Calculated properties

Q: What does r2SCAN+rVV10 on rev-vdW-DF2 geometries give for an ordered monolayer of the alcohol C12H26O (R-OH → RO* + ½ H2, R = dodecyl) on unfunctionalized NiAl(110) (molecules packed at 4.33 per nm², 1 to a cell) (remark: this kind of calculation missed its lab check; such changes were mostly too negative)?
A: The overlayer-induced change in work function ΔW is -1.99 eV.